Computed values

1. NbNa2SbO6 (R-3), R-3 ordered phase, 0% dissimilar pairs: vdW-DF (remark: doubtful: it includes the strain energy of another functional's geometry) formation energy from the elements -2.13 eV/atom
2. Al2ScLaO6 (I-42m): r²SCAN formation energy from the elements -3.54 eV/atom
3. AlSc2YN4 (Cm): r²SCAN formation energy from the elements -1.83 eV/atom
4. palmierite-type Ba3P2O8: GGA-PBEsol formation energy from the elements -2.98 eV/atom [lab value: formation enthalpy = -992 kcal/mol (298 K)]